| Crystal | Space group | System | Functional | Remark | Formation energy [eV] |
|---|---|---|---|---|---|
| MgB2F8 | C2/m | neutral B vacancy, 33-atom cell, from the pure elements | r²SCAN+D3(BJ) | - | 14.08 |
| Cd₂HgZnS₄ | #1 | neutral S vacancy (V_S) (next to 1 Cd, 2 Hg and 1 Zn), relative to the pure elements, supercell of 32 atoms | r²SCAN+SOC | doubtful: it includes the strain energy of another functional's geometry | 2.00 |
| In2TeSe | P3m1 | neutral Se vacancy (site 1 of 2), 32-atom cell, from the pure elements | PET-MAD-S 1.6+D3(BJ) (machine-learned potential) | - | 3.07 |
| NbMo₁₅ | #221 | neutral Mo vacancy (V_Mo) (site 2 of 4), 32-atom host supercell, Mo-rich regime | PBEsol | - | 3.20 |
| In₃GaAl₂As₆ | #8 | neutral antisite Ga on the Al sublattice (Ga_Al) (site 1 of 2), relative to the pure elements, supercell of 36 atoms | OFR2 | doubtful: it includes the strain energy of another functional's geometry | 0.34 |
| Sc₁₀As₃Se₃ | #157 | neutral Sc vacancy (V_Sc) (15-fold site), relative to the pure elements, supercell of 48 atoms | PET-OMat-S (machine-learned potential) | - | 1.55 |
| Zr2PtGe2 | P4/mbm | neutral Pt-on-Ge antisite, 30-atom cell, from the pure elements | vdW-DF2 | doubtful: it includes the strain energy of another functional's geometry | -0.77 |
| Cd6SeTe5 | P1 | neutral O interstitial, 24-atom cell, from the pure elements | MACE-MPA-0 (machine-learned potential) | - | -0.24 |
| CdZn₅S₃Se₃ | #146 | neutral S vacancy (V_S) (site 1 of 3), relative to the pure elements, supercell of 24 atoms | PET-OMAD-S (machine-learned potential) | - | 3.61 |
| Sr4Cu3Ga | Pmm2 | neutral Sr vacancy (next to 7 Cu and 6 Sr), 32-atom cell, from the pure elements | vdW-DF2 | doubtful: it includes the strain energy of another functional's geometry | 1.66 |
| AlB₆P₅As₂ | #8 | neutral antisite Al on the P sublattice (Al_P) (site 2 of 5), relative to the pure elements, supercell of 42 atoms | PBEsol | - | 1.77 |
| MgCd₂ZnSe₄ | #111 | neutral antisite Zn on the Cd sublattice (Zn_Cd), relative to the pure elements, supercell of 32 atoms | PET-OMAD-S (machine-learned potential) | - | -0.15 |